Computed values

HSE06 run on HgRhNiIn (#216), keeping the MgRhNiIn lattice finished: density of states within about 0.2 eV of the Fermi level = 0.259 states/eV per atom, spin polarisation near the Fermi level = 30.70 %, largest spin moment on one atom = 0.354 μB
WC run on Fe3Al2Si (#164) finished: energy of formation = -0.5 eV per atom
r2SCAN run on MgInAlSe3S (P1) finished: static permittivity = 8
r2SCAN run on Ti3NbAl4 (C2/m) finished: volume = 16 Å³ per atom
r2SCAN run on monoclinic BaCO3 finished: elastic Debye temperature = 300.2 K
MACE-MPA-0 (machine-learned potential) run on Pb3Zn2S2Te3 (Cm) finished: energy of formation = -0.4 eV per atom
PBEsol run on Ti2GeC (#166) finished: resistivity times mean free path, ρλ (in the basal plane) = 11.21 10⁻¹⁶ Ω m², resistivity times mean free path, ρλ (along c) = 14.94 10⁻¹⁶ Ω m²
r2SCAN50 run on HfTi2GeC4 (#156) finished: computed smallest direct gap = 3.957 eV